DFT results

Compound  Symmetry  Method  Remark  Result  measured
CaSnF₆  Fm3̄m  r²SCAN+rVV10  -  shear modulus μ 25 GPa; tensile modulus 67 GPa  -
Th₅PSe₄  I4/m  DFT-r2SCAN  -  shear modulus μ 34 GPa; tensile modulus 93 GPa  -
(112) Ca(SCN)₂ surface  C2/c  DFT-r2SCAN  -  specific surface energy 0.2 J m-2  -
BaTi₅O₁₁  P2₁/c  DFT-HSE06  -  Heyd–Scuseria–Ernzerhof (HSE06) bulk modulus B 140 GPa; modulus of rigidity from HSE06 72 GPa; E (HSE06) 184 GPa  -
Al₅C₃N  P6₃mc  DFT-r2SCAN  -  theoretical density 3.02 g/cc; energy above the lowest-energy combination of other phases 55 meV atom⁻¹; cohesive energy of the solid 5.54 eV atom⁻¹  density = 3.039 g/cm³ (X-ray density, X-ray diffraction)
TmGaS₃  Ama2  r²SCAN+rVV10  4f levels left out  theoretical E_gap 2.3 eV  -
La₂ZnPdO₆  P2₁/c  the RPA on the bulk modulus (on r²SCAN's orbitals)  -  bulk modulus in the random-phase approximation 156.7 GPa  -
Ca₂Pd₂Ge  Fdd2  DFT-r2SCAN  -  theoretical density 5.67 g/cc; energy above the lowest-energy combination of other phases -17 meV atom⁻¹; cohesive energy of the solid 4.07 eV atom⁻¹; N(EF) 0.23 per eV per atom  -
β-PtO₂  -  DFT-r2SCAN  -  formation energy per atom -0.6 eV atom⁻¹  PtO2 (phase not stated): formation enthalpy = -0.464 eV/atom (298 K)
TiMnPt₂  P4/mmm  r²SCAN+DMFT at 600 K with a fixed double counting, paramagnetic  -  paramagnetic DMFT band gap 0.0 eV; maximum DMFT instantaneous local moment √⟨m_z²⟩ 3.12 μ_B; largest long-lived local moment along one axis in paramagnetic DMFT 2.73 μ_B  -
antifluorite Na2S  Fm-3m  derived from diffusion Monte Carlo on cohesion (with LDA's fixed nodes) and from the RPA on formation and cohesion (on r²SCAN's orbitals)  -  amount by which the random phase approximation underestimates the cohesive energy 0.10 eV atom⁻¹  -
Mg₃PtAg₂  P3̄m1  DFT-r2SCAN  -  bulk elastic modulus 88 GPa  -